Calculated properties

the intermediate in the aqueous cleavage of the B-O bond of B(OH)2-OB(OH)2 (a cluster model of B2O3) by F⁻, 3 further explicit waters, etchant at 1 mol/L, associative path; at this point: adduct; ωB97M-V/SMD//B3LYP-D4; B-O Wiberg bond order (bond to the leaving group) 0.70; IAO atomic charge at the B centre 0.95 e; charge of the departing O atom in the intrinsic atomic orbital basis -0.77 e; Wiberg bond order of the new B–F bond 0.69
bare Cu(111) slab, reaction RuO4 → RuO3* + O* at a full inhibitor layer of aniline (bound by aniline → C6H6N* + ½ H2; 5.4 per nm²), supercell area 1.48 nm², p_gas = 10 Pa; transition-state theory on optB88-vdW//r2SCAN+rVV10 (remark: not checked against measurements; from a constrained structure, not a true saddle; the final products' energy is unknown; the top may be a constrained point on the way into the layer; with estimated vibrations); log10 of the site-normalised net rate (s⁻¹) at 150 °C, parallel reactions not considered -38.2; log10 of the site-normalised net rate (s⁻¹) at 250 °C, parallel reactions not considered -30.8; log10 of the site-normalised net rate (s⁻¹) at 350 °C, parallel reactions not considered -25.8
Cl-covered Si(001)-2×1, neutral P atom on Si's site, 2.36 nm² cell; RPBE//r2SCAN+rVV10 (remark: r2SCAN+rVV10 missed its lab check); E(top layer) − E(layer 9) 0.85 eV; ΔE(9→2), negative when favorable -0.01 eV; layer-9-to-layer-3 segregation energy, inter-row position, negative values favour segregation 0.20 eV; ΔE(9→3) under a dimer row, negative when favorable -0.04 eV; E_seg(9→4), inter-row site, negative = favourable 0.11 eV; E(layer 4, under a dimer row) − E(layer 9) -0.09 eV
the reaction Al(CH3)3* + NiCl2* → Al(CH3)3Cl* + NiCl* on Al/Ni-terminated NiAl(110); r2SCAN+rVV10//rev-vdW-DF2 (remark: the same calculation in rev-vdW-DF2 missed its lab check; close to its periodic image, so may depend on the cell's size; a lower path, on which other bonds change too, may exist; only an estimate, as no saddle converged; further bonds break past the saddle); E_act vs. separately adsorbed reactants 0.76 eV
ZnO (wurtzite), Cd content 41.7% of cation sites, fully relaxed, single Zn28Cd20O48 SQS, single domain; HSE06 (remark: the same calculation in r2SCAN+rVV10 missed its lab check); piezoelectric strain constant d33 16.2 pm/V; piezoelectric strain constant d31 -7.6 pm/V; piezoelectric strain constant d15 -14.2 pm/V; substrate-clamped piezoelectric response d33,f along c 7.49 pm/V
β-Si3N4, interstitial tantalum atom (Ta(i)), charge 0, spin 1/2, about S6 symmetry, nucleus: N with 3 Si at 1.75 to 1.76 Å and 1 Ta at 2.44 Å, 2.44 Å from the atom with the most spin, mean of 6 alike; PBEsol on HSE06 geometries; isotropic part of the nitrogen-14 hyperfine tensor -0.86 MHz; ¹⁴N anisotropic hyperfine constant b (A∥ = a + 2b) 0.19 MHz; ¹⁴N NQCC -1.16 MHz; net spin within the atom's Voronoi cell 0.012 electrons
low-density amorphous InGaZnO4 (5.53 g/cm³), O atom (bonded to 3 Ga; 2.71 Å from the defect) at an O vacancy holding one H (charge -1; as H on metal; the missing O was bonded to 1 In, 1 Ga and 1 Zn; nearest metals Ga at 1.8 Å, Zn at 1.9 Å, In at 2.6 Å, Ga at 2.8 Å and Ga at 3.4 Å); r2SCAN (remark: not checked against measurements; a learned potential made the glass; metals trap two of the electrons, and in HSE06 such forms are almost never as stable as charge +1; without the cell's charged background, about 0.2 eV higher per unit of positive charge; with the core hole its sign may differ); initial-state oxygen 1s core-electron binding energy minus its mean value in the film without defects 1.20 eV; initial-state contribution to the O 1s binding energy shift, referenced to the same atom with no defect present 0.34 eV
dissociation of adsorbed cyclo[C(CH(CH3)2)CH2CH2CH(CH3)CHCH] into cyclo[C(CH(CH3)2)CH2CH2C(CH3)CHCH]* and H* on Ru(0001); optB88-vdW//rev-vdW-DF2 (remark: not checked against measurements); reaction energy with each species adsorbed separately -0.04 eV